IrGa3 (space group P42/mnm)
functional: GGA-PBE
average DOS within approximately ±0.4 eV of the Fermi level: 0.207 states/eV per atom

SnTe<sub>2</sub> (tin ditelluride) (space group Pa-3, No. 205), Br at the Te position, 1 in every 16 substituted
functional: GGA-PBEsol
average DOS within approximately ±0.4 eV of the Fermi level: 0.292 states/eV per atom

TaWS4 (space group P-6m2), neutral Ta vacancy, 24-atom cell
functional: PBE+D3(BJ)
average DOS within approximately ±0.4 eV of the Fermi level: 0.285 states/eV per atom

MgCu2-type SrAl2 (space group Fd-3m)
functional: r2SCAN meta-GGA
average DOS within approximately ±0.4 eV of the Fermi level: 0.466 states/eV per atom

ordered Sn<sub>0.5</sub>Ge<sub>0.5</sub> (space group I-4m2, No. 119), +1.5% biaxial strain in the (001) plane
functional: r2SCAN meta-GGA
average DOS within approximately ±0.4 eV of the Fermi level: 0.041 states/eV per atom

RuFe<sub>2</sub>Pt (space group P4/mmm, No. 123)
functional: GGA-PBEsol
average DOS within approximately ±0.4 eV of the Fermi level: 1.049 states/eV per atom
max. atomic spin moment m<sub>s</sub>: 2.502 μB

ordered NiGa<sub>0.5</sub>Al<sub>0.5</sub> (space group P4/mmm, No. 123)
functional: GGA-PBE
average DOS within approximately ±0.4 eV of the Fermi level: 0.446 states/eV per atom

monoclinic ordered RuCl1.5Br1.5 (space group Pm), neutral point defect Br(Cl) (site 5 of 6), 32-atom cell
functional: GGA-PBE
remark: doubtful
average DOS within approximately ±0.4 eV of the Fermi level: 0.581 states/eV per atom

In<sub>2</sub>GaTe<sub>2</sub>Se (space group P3m1, No. 156)
functional: r2SCAN meta-GGA
average DOS within approximately ±0.4 eV of the Fermi level: 0.377 states/eV per atom

Ta3Te2S4, sheet
functional: DFT-LDA
average DOS within approximately ±0.4 eV of the Fermi level: 0.477 states/eV per atom

hP12-tungsten diboride, neutral B vacancy (site 3 of 3), supercell size: 48 atoms
functional: r2SCAN meta-GGA
average DOS within approximately ±0.4 eV of the Fermi level: 0.268 states/eV per atom

CaSb2 (space group P21/m), Ga substituting for Sb (6-fold site), 1 in 16
functional: optB86b-vdW
average DOS within approximately ±0.4 eV of the Fermi level: 0.307 states/eV per atom